First-principles data

crystal & case & theory & remark & solute segregation energy from its most stable site in bulk Mo to the most favourable segregation site (negative for exothermic segregation) [eV] \\
\hline
H-doped Σ13 (431)[-111] symmetric tilt grain boundary of bcc Mo & 0.99 solute atoms/nm² & DFT-r2SCAN & this method missed its lab check & -0.78 \\